Calculated properties

Calculations on a cluster of 5 tin atoms on an octahedrally coordinated (1T) HfS2 monolayer (energetically preferred flat adsorption geometry) with r2SCAN+rVV10 yield a shortest Sn-Sn distance within the cluster of 2.98 Å, a shortest distance to a surface S atom of 2.52 Å, a net Bader charge on the cluster of 1.56 e, a net Hirshfeld spin moment on the cluster of 0.6 μB and an adhesion energy against the free cluster frozen in this shape (positive if bound) of 2.19 eV.